Relaxed structures from a DFT study of Mo on Si's site at the Si core of the basal 30° Shockley partial in SiC (P63mc)

They can include metastable forms and reference structures, such as a clean host or a free molecule. Learned potentials proposed many of the starting structures, and made any amorphous part.

The defect in the dipole's cell (C448MoSi447, charge -1, net moment 1 μB), relaxed in r2SCAN:
896
Lattice="19.1785 -20.1684 -0.681 18.2296 20.1684 0.7312 0 0 12.3107" pbc="T T T"
Si 11.869 0.265 0.047
Si 20.818 -2.199 0.133
C 15.396 -0.33 0.088
C 17.272 -17.955 0.191
Si 20.835 -17.333 0.194
C 20.888 -15.442 0.249
C 20.896 -5.353 0.242
Si 19.105 -4.728 0.23
C 19.051 -2.833 0.159
C 24.432 -2.796 0.186
Si 15.492 -2.219 0.194
Si 26.217 -2.134 0.203
C 15.553 -15.432 0.288
Si 19.112 -14.809 0.26
C 19.141 -12.912 0.292
C 24.502 -12.927 0.313
Si 15.583 -12.289 0.328
Si 20.925 -12.29 0.292
C 15.592 -10.403 0.327
C 20.932 -10.398 0.303
Si 17.368 -9.772 0.303
Si 22.713 -9.763 0.323
C 17.362 -7.878 0.285
C 22.705 -7.862 0.317
Si 15.582 -7.261 0.3
Si 20.918 -7.244 0.284
C 15.562 -5.375 0.273
Si 13.782 -4.756 0.313
Si 24.473 -4.694 0.278
C 13.742 -2.863 0.276
Si 10.25 -2.318 0.337
C 13.806 -12.902 0.369
C 10.256 -10.39 0.43
C 26.287 -10.405 0.383
Si 12.036 -9.776 0.378
Si 28.071 -9.767 0.449
C 12.033 -7.892 0.358
Si 10.253 -7.286 0.419
Si 26.281 -7.216 0.391
C 10.249 -5.413 0.422
C 26.273 -5.313 0.359
C 28.065 -7.856 0.475
Si 8.479 -4.785 0.496
Si 29.883 -4.66 0.544
C 8.487 -2.906 0.535
C 31.661 -5.334 0.593
C 29.914 -2.721 0.595
Si 4.997 -2.221 0.649
Si 8.668 0.247 0.591
C 3.22 -2.844 0.664
Si 31.771 -2.161 0.682
C 5.075 -0.327 0.747
C 31.974 -0.319 0.807
Si 3.326 0.312 0.775
Si 35.418 0.32 0.832
C 3.427 2.203 0.872
Si 7.051 2.787 0.937
Mo 29.897 0.088 0.956
C 8.848 2.114 0.989
Si 33.736 2.844 0.962
C 7.091 4.685 0.995
Si 5.303 5.338 0.964
Si 7.112 7.86 1.04
C 30.201 2.275 1.063
Si 28.501 2.958 1.146
Si 10.698 5.297 1.122
Si 32.013 5.369 1.076
C 10.69 7.211 1.123
C 28.477 4.833 1.172
Si 26.71 5.423 1.246
C 26.704 7.304 1.235
Si 12.472 7.854 1.205
Si 28.487 7.902 1.176
C 12.464 9.754 1.215
Si 24.926 10.399 1.229
C 24.928 12.281 1.224
Si 12.465 12.935 1.246
C 24.992 2.26 1.319
C 12.498 4.683 1.258
C 23.179 4.756 1.325
Si 16.078 5.35 1.328
Si 21.404 5.374 1.344
C 16.052 7.246 1.283
C 21.382 7.266 1.311
Si 17.828 7.877 1.304
Si 23.153 7.897 1.286
C 17.817 9.766 1.292
C 23.148 9.778 1.267
Si 14.246 10.394 1.26
Si 19.596 10.4 1.292
C 14.248 12.296 1.28
C 19.602 12.293 1.299
Si 17.826 12.917 1.307
Si 23.158 12.909 1.27
C 17.851 14.806 1.337
C 23.173 14.792 1.3
Si 16.077 15.443 1.335
Si 21.409 15.432 1.336
Si 25.062 0.36 1.437
C 14.341 2.189 1.423
C 19.706 2.216 1.43
Si 12.525 2.786 1.354
Si 17.919 2.837 1.428
Si 23.223 2.868 1.374
C 17.865 4.726 1.359
C 16.129 17.337 1.395
Si 17.918 17.966 1.414
C 23.333 -0.296 1.523
Si 19.808 0.321 1.535
C 18.006 19.861 1.493
C 18.059 -0.321 1.576
Si 14.453 0.298 1.601
C 19.933 -17.958 1.719
Si 18.166 -17.329 1.737
C 16.393 -2.846 1.733
C 21.726 -2.822 1.695
Si 18.15 -2.21 1.687
Si 23.499 -2.179 1.689
C 12.664 -0.352 1.695
C 18.217 -15.438 1.794
Si 16.445 -14.806 1.826
Si 21.792 -14.815 1.797
C 21.819 -12.916 1.828
Si 18.251 -12.29 1.836
Si 23.606 -12.294 1.85
C 18.26 -10.401 1.841
Si 20.038 -9.768 1.838
C 14.694 -7.88 1.848
C 20.03 -7.871 1.824
Si 18.247 -7.252 1.817
C 18.225 -5.364 1.781
C 23.579 -5.335 1.819
Si 16.441 -4.739 1.793
Si 21.781 -4.717 1.775
C 27.179 -2.747 1.821
Si 12.829 -2.234 1.808
C 16.472 -12.911 1.857
Si 12.924 -12.277 1.918
C 12.927 -10.396 1.909
C 23.609 -10.398 1.868
Si 14.702 -9.772 1.869
Si 25.392 -9.761 1.913
C 25.385 -7.853 1.92
Si 12.913 -7.267 1.885
Si 23.597 -7.23 1.86
C 12.894 -5.379 1.868
Si 11.114 -4.759 1.944
Si 27.179 -4.662 1.905
Si 9.364 -9.775 1.977
C 9.362 -7.898 1.964
Si 7.589 -7.277 2.023
Si 28.965 -7.217 2.029
C 7.597 -5.4 2.046
C 28.972 -5.31 2.048
C 11.067 -2.832 1.951
Si 5.838 -4.75 2.105
Si 7.665 -2.259 2.117
Si 32.578 -4.716 2.159
C 5.876 -2.856 2.163
C 32.631 -2.829 2.227
Si 2.346 -2.208 2.214
Si 28.995 -2.165 2.193
C 7.828 -0.367 2.195
Si 34.425 -2.193 2.263
C 2.422 -0.313 2.291
Si 0.667 0.319 2.313
Si 6.026 0.287 2.276
C 34.527 -0.302 2.368
Si 32.752 0.339 2.378
Si 27.634 0.542 2.413
C 6.127 2.175 2.444
Si 4.344 2.82 2.428
C 32.851 2.225 2.501
C 4.395 4.713 2.486
Si 9.782 2.727 2.619
Si 31.09 2.86 2.566
C 9.792 4.645 2.625
C 31.129 4.761 2.63
Si 8.001 5.309 2.558
C 8.008 7.221 2.584
C 27.605 2.369 2.707
Si 29.369 5.416 2.696
C 29.376 7.298 2.708
Si 9.793 7.85 2.652
C 9.787 9.754 2.678
Si 11.568 10.395 2.743
C 29.111 -0.39 2.774
Si 25.848 2.922 2.828
C 25.822 4.796 2.803
Si 13.396 5.329 2.799
Si 24.054 5.398 2.848
C 13.375 7.231 2.759
C 24.04 7.285 2.823
Si 15.154 7.867 2.81
Si 20.493 7.885 2.847
Si 25.817 7.904 2.78
C 15.143 9.759 2.805
C 20.485 9.771 2.83
C 25.814 9.779 2.761
Si 16.925 10.396 2.828
Si 22.262 10.403 2.811
C 11.568 12.301 2.769
C 16.931 12.292 2.841
C 22.267 12.291 2.812
Si 15.15 12.919 2.829
Si 20.494 12.916 2.839
C 11.608 2.135 2.896
C 22.355 2.231 2.933
C 15.191 4.713 2.868
C 20.526 4.737 2.896
Si 18.746 5.361 2.891
C 18.72 7.256 2.851
C 15.176 14.808 2.859
C 20.516 14.802 2.869
Si 18.747 15.438 2.885
C 18.795 17.331 2.942
C 26.019 -0.245 2.972
Si 22.446 0.336 3.047
C 17.038 2.206 2.977
Si 15.241 2.824 2.951
Si 20.578 2.848 2.955
C 15.404 -0.334 3.132
C 20.697 -0.311 3.094
Si 17.151 0.31 3.09
C 19.048 -2.833 3.24
Si 20.814 -2.199 3.214
C 17.275 -17.954 3.269
Si 20.836 -17.333 3.269
C 20.889 -15.442 3.326
Si 19.113 -14.809 3.337
C 15.563 -5.375 3.347
C 20.894 -5.354 3.321
Si 19.104 -4.728 3.309
C 13.743 -2.867 3.333
C 24.438 -2.788 3.264
Si 15.492 -2.223 3.259
Si 26.227 -2.115 3.279
Si 11.793 0.254 3.296
C 15.556 -15.43 3.366
C 13.809 -12.897 3.448
C 19.142 -12.913 3.369
C 24.5 -12.924 3.391
Si 15.585 -12.287 3.404
Si 20.925 -12.29 3.369
C 15.593 -10.401 3.402
C 20.932 -10.398 3.38
Si 17.369 -9.771 3.38
Si 22.713 -9.764 3.401
C 12.033 -7.892 3.435
C 17.362 -7.878 3.361
C 22.704 -7.863 3.395
Si 15.582 -7.261 3.377
Si 20.917 -7.244 3.362
C 26.276 -5.307 3.437
Si 13.783 -4.758 3.385
Si 24.476 -4.689 3.356
C 10.256 -10.388 3.508
C 26.288 -10.405 3.461
Si 12.036 -9.775 3.454
Si 28.07 -9.767 3.526
C 28.066 -7.856 3.55
Si 10.252 -7.288 3.487
Si 26.282 -7.214 3.469
C 10.248 -5.416 3.493
Si 8.476 -4.791 3.585
Si 29.899 -4.708 3.63
C 8.475 -2.917 3.646
Si 10.229 -2.317 3.598
C 31.676 -5.361 3.672
C 3.221 -2.844 3.735
C 29.948 -2.833 3.703
Si 4.999 -2.221 3.718
Si 31.744 -2.185 3.766
C 5.085 -0.327 3.791
Si 3.33 0.312 3.832
Si 8.595 0.262 3.841
C 31.862 -0.29 3.93
Si 35.425 0.323 3.91
C 3.43 2.202 3.947
Si 7.037 2.802 4.022
Si 33.74 2.847 4.037
Si 5.3 5.343 4.042
Si 30.111 0.369 4.089
C 8.813 2.138 4.085
C 30.208 2.253 4.131
C 7.083 4.694 4.074
Si 7.111 7.86 4.117
C 10.219 -0.507 4.16
Si 28.473 2.924 4.231
C 28.485 4.803 4.25
Si 10.7 5.297 4.196
Si 32.019 5.38 4.152
C 10.691 7.211 4.199
C 12.504 4.688 4.329
Si 26.713 5.414 4.322
C 26.709 7.296 4.312
Si 12.473 7.853 4.282
Si 28.488 7.905 4.253
C 12.464 9.753 4.292
C 23.149 9.778 4.345
Si 14.249 10.39 4.338
Si 24.926 10.4 4.307
C 24.928 12.283 4.301
Si 12.473 12.921 4.324
Si 23.158 12.909 4.346
C 24.996 2.263 4.396
Si 12.538 2.796 4.426
C 17.864 4.725 4.438
C 23.18 4.755 4.403
Si 16.077 5.348 4.406
Si 21.405 5.373 4.422
C 16.051 7.245 4.361
C 21.383 7.266 4.388
Si 17.828 7.876 4.382
Si 23.154 7.897 4.364
C 17.817 9.765 4.37
Si 19.596 10.4 4.37
C 14.254 12.288 4.358
C 19.603 12.293 4.377
Si 17.826 12.916 4.385
C 17.852 14.805 4.415
C 23.174 14.793 4.373
Si 16.079 15.441 4.413
Si 21.409 15.432 4.411
Si 25.111 0.371 4.497
C 14.358 2.191 4.495
C 19.704 2.216 4.509
Si 17.917 2.835 4.507
Si 23.225 2.866 4.451
C 16.134 17.334 4.473
Si 17.921 17.966 4.492
C 23.359 -0.288 4.59
Si 19.798 0.32 4.617
C 18.009 19.86 4.572
C 18.041 -0.32 4.657
Si 14.538 0.297 4.663
C 19.937 -17.959 4.796
Si 18.169 -17.329 4.815
C 16.382 -2.842 4.812
C 21.73 -2.82 4.771
Si 18.143 -2.209 4.765
Si 23.503 -2.173 4.763
C 12.848 -0.367 4.752
C 18.218 -15.438 4.872
Si 16.446 -14.805 4.904
Si 21.789 -14.811 4.875
C 16.472 -12.909 4.935
C 21.818 -12.914 4.906
Si 18.251 -12.289 4.913
Si 23.605 -12.294 4.928
C 18.259 -10.4 4.918
C 23.609 -10.398 4.946
Si 14.707 -9.777 4.946
Si 20.038 -9.768 4.916
C 14.705 -7.892 4.926
C 20.029 -7.872 4.902
Si 18.245 -7.252 4.895
Si 23.597 -7.231 4.936
C 12.928 -5.418 4.946
C 18.221 -5.363 4.859
C 23.579 -5.337 4.894
Si 16.436 -4.737 4.872
Si 21.783 -4.716 4.852
C 27.198 -2.73 4.893
Si 12.874 -2.261 4.882
Si 12.925 -12.274 4.995
C 12.928 -10.394 4.987
Si 25.393 -9.762 4.991
C 9.364 -7.89 5.042
C 25.386 -7.852 4.997
Si 12.93 -7.287 4.962
Si 11.154 -4.838 5.019
Si 27.189 -4.657 4.979
C 11.168 -3.008 5.021
Si 9.366 -9.772 5.056
Si 7.588 -7.278 5.102
Si 28.963 -7.228 5.11
C 7.59 -5.405 5.126
C 28.97 -5.331 5.128
Si 5.828 -4.756 5.183
Si 32.582 -4.723 5.232
C 5.844 -2.869 5.242
Si 7.602 -2.251 5.199
Si 29.032 -2.14 5.217
C 32.64 -2.829 5.297
Si 2.354 -2.208 5.291
Si 34.434 -2.2 5.337
C 7.616 -0.358 5.295
C 2.442 -0.313 5.368
C 34.536 -0.305 5.436
Si 0.678 0.318 5.39
Si 5.93 0.303 5.367
Si 32.782 0.332 5.463
C 6.102 2.188 5.524
Si 4.334 2.832 5.508
C 29.179 -0.263 5.58
C 32.854 2.224 5.575
C 4.389 4.721 5.564
Si 8.003 5.31 5.635
Si 9.8 2.74 5.686
Si 31.101 2.873 5.652
C 9.798 4.652 5.702
C 31.131 4.761 5.7
C 8.008 7.22 5.662
Si 9.793 7.848 5.729
C 27.593 2.37 5.786
Si 29.373 5.418 5.768
C 13.374 7.228 5.838
C 29.378 7.298 5.781
C 9.787 9.753 5.755
C 25.816 9.78 5.838
Si 11.569 10.392 5.822
C 11.568 12.296 5.848
C 10.245 -0.516 5.9
Si 25.841 2.925 5.905
C 15.19 4.712 5.949
C 25.822 4.797 5.882
Si 13.394 5.326 5.88
Si 24.053 5.399 5.926
C 18.721 7.255 5.928
C 24.042 7.285 5.901
Si 15.154 7.865 5.888
Si 20.494 7.884 5.925
Si 25.819 7.903 5.857
C 15.143 9.757 5.883
C 20.486 9.771 5.908
Si 16.925 10.394 5.906
Si 22.262 10.403 5.888
C 16.932 12.29 5.919
C 22.268 12.292 5.889
Si 15.152 12.916 5.906
Si 20.495 12.916 5.916
C 15.18 14.806 5.937
C 20.518 14.803 5.946
C 25.951 -0.287 6.044
C 11.639 2.154 5.956
C 22.36 2.23 6.012
Si 15.237 2.823 6.032
Si 20.581 2.847 6.032
C 20.528 4.736 5.973
Si 18.747 5.361 5.968
Si 18.749 15.438 5.963
C 18.8 17.332 6.02
Si 22.46 0.336 6.118
C 17.036 2.206 6.059
C 15.396 -0.33 6.244
C 20.707 -0.311 6.168
Si 11.87 0.265 6.202
Si 17.147 0.312 6.188
Si 27.597 0.551 6.16
C 17.275 -17.955 6.346
Si 20.836 -17.332 6.349
C 19.05 -2.833 6.315
C 24.43 -2.801 6.339
Si 15.492 -2.219 6.35
Si 20.816 -2.199 6.29
Si 26.211 -2.138 6.349
C 15.555 -15.431 6.444
C 20.889 -15.441 6.404
Si 19.113 -14.808 6.415
C 19.142 -12.912 6.447
Si 20.925 -12.29 6.447
C 17.362 -7.878 6.441
Si 20.918 -7.244 6.439
C 15.562 -5.375 6.428
C 20.895 -5.354 6.398
Si 19.105 -4.728 6.385
Si 24.472 -4.696 6.432
C 13.742 -2.862 6.432
C 13.807 -12.899 6.525
C 24.501 -12.928 6.469
Si 15.585 -12.287 6.483
C 15.593 -10.401 6.482
C 20.932 -10.398 6.458
C 26.287 -10.407 6.538
Si 12.036 -9.775 6.534
Si 17.369 -9.772 6.459
Si 22.713 -9.763 6.478
C 12.033 -7.892 6.514
C 22.704 -7.863 6.472
Si 15.582 -7.261 6.455
Si 26.283 -7.213 6.545
C 26.278 -5.303 6.511
Si 13.782 -4.756 6.468
Si 10.25 -2.318 6.493
C 10.257 -10.39 6.585
Si 28.069 -9.771 6.604
C 28.064 -7.863 6.629
Si 10.252 -7.286 6.574
C 10.249 -5.413 6.578
C 31.674 -5.355 6.747
Si 8.479 -4.785 6.651
Si 29.895 -4.702 6.693
C 8.487 -2.906 6.691
C 29.945 -2.812 6.748
Si 8.668 0.247 6.747
C 3.221 -2.844 6.819
Si 4.998 -2.221 6.804
Si 31.757 -2.192 6.838
C 5.076 -0.327 6.902
Si 3.327 0.313 6.93
C 31.898 -0.298 6.985
Si 35.426 0.322 6.988
C 3.428 2.203 7.027
Si 30.163 0.346 7.07
C 8.848 2.114 7.144
Si 7.051 2.787 7.092
Si 33.742 2.846 7.118
Si 5.303 5.338 7.119
C 30.213 2.248 7.191
C 7.091 4.684 7.15
Si 32.019 5.377 7.232
Si 7.111 7.859 7.195
Si 28.486 2.966 7.306
C 28.493 4.826 7.325
Si 10.698 5.296 7.277
C 10.69 7.21 7.278
Si 28.489 7.902 7.332
C 12.498 4.683 7.414
Si 26.713 5.417 7.401
C 16.052 7.245 7.439
C 26.709 7.297 7.39
Si 12.473 7.853 7.36
Si 23.155 7.896 7.442
C 12.465 9.751 7.37
C 17.818 9.765 7.447
C 23.149 9.776 7.422
Si 14.248 10.39 7.416
Si 19.596 10.399 7.448
Si 24.927 10.398 7.385
C 14.253 12.289 7.435
C 24.928 12.281 7.38
Si 12.472 12.922 7.401
Si 23.158 12.908 7.425
C 25.001 2.25 7.477
Si 12.525 2.786 7.51
Si 23.228 2.863 7.531
C 17.866 4.726 7.515
C 23.183 4.752 7.481
Si 16.078 5.35 7.484
Si 21.407 5.372 7.5
C 21.384 7.265 7.466
Si 17.828 7.876 7.46
C 19.603 12.293 7.455
Si 17.827 12.916 7.462
C 17.853 14.805 7.492
C 23.174 14.792 7.456
Si 16.08 15.44 7.491
Si 21.409 15.431 7.491
Si 25.085 0.349 7.598
C 14.341 2.189 7.579
C 19.707 2.216 7.586
Si 17.92 2.837 7.584
C 16.135 17.334 7.551
Si 17.923 17.965 7.569
C 18.009 19.86 7.647
C 18.061 -0.321 7.732
C 23.346 -0.298 7.684
Si 19.81 0.321 7.693
C 21.727 -2.823 7.85
Si 18.151 -2.21 7.843
Si 23.501 -2.182 7.844
Si 14.453 0.298 7.757
C 19.935 -17.958 7.873
Si 18.168 -17.327 7.893
C 18.218 -15.437 7.949
C 18.225 -5.364 7.937
Si 16.441 -4.739 7.949
Si 21.781 -4.718 7.93
C 16.394 -2.846 7.889
C 12.664 -0.352 7.85
Si 16.446 -14.804 7.982
Si 21.792 -14.815 7.952
C 16.472 -12.91 8.012
C 21.819 -12.916 7.984
Si 18.251 -12.29 7.991
Si 23.606 -12.294 8.005
C 18.26 -10.4 7.996
C 23.609 -10.398 8.023
Si 14.702 -9.772 8.024
Si 20.038 -9.768 7.994
C 14.694 -7.88 8.004
C 20.03 -7.871 7.98
Si 12.913 -7.267 8.04
Si 18.247 -7.252 7.973
Si 23.596 -7.232 8.015
C 12.894 -5.379 8.024
C 23.579 -5.337 7.972
C 27.206 -2.726 7.966
Si 12.829 -2.234 7.963
Si 12.925 -12.277 8.075
C 12.927 -10.396 8.065
Si 9.365 -9.776 8.133
Si 25.393 -9.762 8.067
C 9.362 -7.898 8.119
C 25.385 -7.853 8.072
Si 11.114 -4.759 8.1
Si 27.19 -4.658 8.055
C 11.067 -2.832 8.107
Si 7.589 -7.277 8.178
Si 28.963 -7.228 8.184
C 7.598 -5.4 8.201
C 28.972 -5.33 8.198
Si 5.838 -4.75 8.26
Si 32.58 -4.722 8.311
C 5.876 -2.856 8.318
Si 7.665 -2.259 8.272
Si 29.061 -2.161 8.278
C 32.635 -2.828 8.376
Si 2.348 -2.208 8.369
Si 34.433 -2.2 8.417
C 7.828 -0.367 8.35
C 2.425 -0.313 8.446
Si 6.026 0.287 8.431
C 34.534 -0.306 8.514
Si 0.672 0.32 8.467
Si 27.65 0.541 8.519
C 29.294 -0.3 8.566
Si 32.774 0.328 8.552
C 6.127 2.174 8.599
Si 4.344 2.82 8.584
C 4.395 4.713 8.642
C 32.853 2.221 8.652
Si 31.098 2.864 8.735
Si 8.001 5.309 8.714
C 8.008 7.22 8.739
Si 9.782 2.727 8.774
C 9.792 4.645 8.78
C 31.129 4.754 8.776
Si 9.792 7.849 8.807
C 9.786 9.753 8.834
C 27.627 2.364 8.87
Si 29.373 5.415 8.858
C 13.375 7.23 8.915
C 29.377 7.296 8.863
Si 25.819 7.901 8.936
C 25.815 9.777 8.916
Si 11.569 10.392 8.899
C 11.568 12.296 8.924
Si 25.86 2.913 8.987
C 15.191 4.713 9.023
C 25.83 4.79 8.958
Si 13.396 5.329 8.955
Si 18.747 5.361 9.046
Si 24.058 5.395 9.004
C 18.721 7.255 9.006
C 24.043 7.282 8.978
Si 15.154 7.866 8.966
Si 20.494 7.884 9.002
C 15.144 9.758 8.961
C 20.485 9.771 8.985
Si 16.925 10.395 8.984
Si 22.262 10.402 8.966
C 16.932 12.291 8.996
C 22.267 12.291 8.967
Si 15.152 12.916 8.984
Si 20.494 12.915 8.994
C 15.178 14.806 9.014
C 20.517 14.802 9.024
Si 18.748 15.437 9.041
C 11.608 2.135 9.052
C 17.038 2.206 9.132
C 22.358 2.229 9.089
Si 15.24 2.824 9.106
Si 20.58 2.847 9.11
C 20.528 4.736 9.051
C 18.797 17.33 9.098
C 26.059 -0.254 9.154
Si 17.151 0.31 9.245
Si 22.456 0.334 9.206
C 15.404 -0.334 9.288
C 20.704 -0.311 9.251
C 17.275 -17.953 9.421
Si 20.836 -17.333 9.425
C 19.05 -2.833 9.395
C 24.442 -2.791 9.413
Si 15.492 -2.222 9.415
Si 20.817 -2.198 9.37
Si 26.232 -2.127 9.434
C 15.556 -15.43 9.519
C 20.889 -15.442 9.481
Si 19.113 -14.809 9.493
C 19.142 -12.913 9.525
C 24.5 -12.924 9.546
Si 20.925 -12.29 9.524
C 20.932 -10.398 9.535
Si 17.368 -9.772 9.536
C 17.362 -7.879 9.517
C 22.704 -7.863 9.55
Si 15.582 -7.261 9.533
Si 20.918 -7.244 9.517
C 15.563 -5.375 9.503
C 20.895 -5.353 9.477
Si 13.783 -4.758 9.54
Si 19.105 -4.728 9.464
Si 24.477 -4.692 9.508
C 13.743 -2.867 9.489
Si 11.793 0.254 9.451
C 13.807 -12.903 9.602
Si 15.584 -12.289 9.559
C 15.592 -10.403 9.557
C 26.288 -10.405 9.616
Si 12.036 -9.776 9.61
Si 22.713 -9.764 9.556
C 12.033 -7.892 9.591
Si 10.252 -7.288 9.642
Si 26.283 -7.216 9.62
C 10.248 -5.416 9.648
C 26.277 -5.311 9.583
C 10.256 -10.389 9.663
Si 28.071 -9.767 9.683
C 28.066 -7.856 9.709
Si 8.476 -4.791 9.74
C 31.672 -5.359 9.825
Si 29.893 -4.71 9.766
C 8.475 -2.917 9.801
C 29.937 -2.833 9.816
Si 10.229 -2.317 9.753
C 3.221 -2.844 9.891
Si 4.999 -2.221 9.874
Si 31.745 -2.187 9.922
C 5.085 -0.327 9.946
Si 3.33 0.312 9.988
Si 8.595 0.262 9.996
C 31.872 -0.295 10.072
Si 35.434 0.323 10.063
Si 30.109 0.352 10.11
C 3.43 2.202 10.102
C 8.813 2.138 10.24
Si 7.037 2.802 10.177
Si 33.74 2.848 10.197
C 7.083 4.694 10.23
Si 5.3 5.343 10.197
C 10.219 -0.507 10.315
C 30.212 2.239 10.272
Si 32.016 5.37 10.314
Si 7.111 7.86 10.272
Si 28.482 2.921 10.398
C 28.489 4.802 10.407
Si 10.7 5.297 10.351
C 10.691 7.211 10.355
Si 12.473 7.853 10.438
Si 28.488 7.903 10.411
C 12.464 9.753 10.448
C 12.503 4.688 10.485
Si 26.716 5.412 10.481
C 16.051 7.245 10.517
C 21.383 7.265 10.543
C 26.709 7.295 10.468
Si 17.828 7.876 10.538
Si 23.154 7.896 10.518
C 17.817 9.765 10.525
C 23.149 9.777 10.499
Si 14.248 10.39 10.493
Si 19.596 10.399 10.526
Si 24.927 10.4 10.461
C 14.253 12.289 10.513
C 19.603 12.293 10.533
C 24.928 12.283 10.456
Si 12.472 12.922 10.478
Si 17.826 12.916 10.541
Si 23.158 12.909 10.501
C 23.174 14.793 10.529
C 25.001 2.263 10.55
Si 12.538 2.796 10.581
Si 23.229 2.865 10.605
C 17.864 4.725 10.593
C 23.182 4.754 10.557
Si 16.077 5.349 10.562
Si 21.406 5.373 10.577
C 17.852 14.805 10.571
Si 16.079 15.44 10.569
Si 21.409 15.432 10.566
C 16.135 17.333 10.628
Si 17.922 17.966 10.647
C 23.375 -0.288 10.749
Si 25.134 0.371 10.671
C 14.358 2.191 10.65
C 19.703 2.215 10.664
Si 17.916 2.835 10.662
C 18.015 19.86 10.723
C 18.041 -0.32 10.811
Si 14.538 0.297 10.819
Si 19.798 0.32 10.77
C 21.734 -2.819 10.926
Si 18.144 -2.209 10.92
Si 23.51 -2.174 10.918
C 12.848 -0.367 10.907
C 19.936 -17.959 10.952
Si 18.167 -17.33 10.972
C 18.217 -15.438 11.027
Si 21.789 -14.811 11.031
C 18.222 -5.363 11.014
C 23.581 -5.336 11.048
Si 16.436 -4.737 11.027
Si 21.785 -4.715 11.007
C 16.383 -2.842 10.967
C 27.161 -2.769 11.043
Si 12.874 -2.261 11.037
Si 16.444 -14.806 11.06
C 16.471 -12.91 11.09
C 21.817 -12.914 11.062
Si 18.25 -12.29 11.069
Si 23.605 -12.294 11.084
C 12.928 -10.396 11.142
C 18.259 -10.401 11.074
C 23.609 -10.398 11.102
Si 14.706 -9.778 11.102
Si 20.038 -9.768 11.072
Si 25.393 -9.761 11.145
C 14.705 -7.893 11.081
C 20.029 -7.871 11.058
Si 12.93 -7.287 11.118
Si 18.246 -7.252 11.05
Si 23.598 -7.23 11.092
C 12.927 -5.418 11.101
Si 27.171 -4.672 11.134
Si 12.923 -12.277 11.151
Si 9.366 -9.772 11.211
C 9.364 -7.89 11.197
C 25.386 -7.852 11.15
Si 11.154 -4.838 11.174
C 11.168 -3.008 11.176
Si 7.588 -7.278 11.257
Si 28.964 -7.218 11.268
C 7.59 -5.405 11.281
C 28.969 -5.312 11.283
Si 5.828 -4.756 11.338
Si 28.971 -2.171 11.294
Si 32.579 -4.718 11.385
C 5.844 -2.869 11.397
C 32.635 -2.834 11.445
Si 7.602 -2.251 11.354
Si 2.353 -2.208 11.447
C 29.014 -0.337 11.389
Si 34.43 -2.194 11.49
C 7.616 -0.358 11.45
C 2.441 -0.313 11.523
Si 0.676 0.318 11.546
Si 5.929 0.303 11.523
C 34.548 -0.303 11.577
Si 32.786 0.338 11.62
C 6.102 2.188 11.679
C 32.855 2.227 11.726
Si 4.333 2.831 11.664
C 4.389 4.721 11.72
Si 9.8 2.74 11.842
Si 31.085 2.834 11.834
Si 8.003 5.31 11.791
C 8.008 7.221 11.817
C 27.589 2.379 11.941
C 9.797 4.652 11.857
C 31.127 4.747 11.854
Si 29.372 5.412 11.931
C 29.377 7.296 11.938
Si 9.793 7.849 11.885
C 9.787 9.754 11.911
C 25.819 4.802 12.038
Si 13.394 5.326 12.036
C 13.374 7.229 11.994
Si 15.153 7.866 12.044
Si 25.817 7.904 12.012
C 15.143 9.759 12.04
C 25.815 9.781 11.992
Si 11.568 10.395 11.978
Si 22.262 10.403 12.043
C 11.567 12.302 12.003
C 22.268 12.293 12.044
C 10.245 -0.516 12.055
C 11.639 2.154 12.111
Si 25.845 2.93 12.06
C 15.19 4.713 12.104
C 20.528 4.736 12.127
Si 18.747 5.361 12.123
Si 24.052 5.401 12.081
C 18.721 7.255 12.083
C 24.04 7.287 12.056
Si 20.494 7.885 12.08
C 20.486 9.771 12.063
Si 16.924 10.395 12.062
C 16.93 12.291 12.074
Si 15.15 12.918 12.062
Si 20.495 12.916 12.072
C 15.177 14.806 12.092
C 20.518 14.803 12.102
Si 18.748 15.438 12.119
C 25.979 -0.266 12.235
Si 27.662 0.551 12.25
C 17.035 2.206 12.214
C 22.359 2.23 12.164
Si 15.237 2.823 12.187
Si 20.58 2.847 12.186
C 18.799 17.332 12.176
C 20.705 -0.311 12.32
Si 17.146 0.312 12.343
Si 22.457 0.335 12.27
